{"formula": "BeSiN2", "sg": "Pmc21, orthorhombic", "xc": "r2SCAN", "G [GPa]": 192, "Young's modulus of elasticity [GPa]": 456}
{"formula": "Pt14PTe13", "sg": "R3, rhombohedral", "xc": "r2SCAN", "G [GPa]": 22, "Young's modulus of elasticity [GPa]": 57}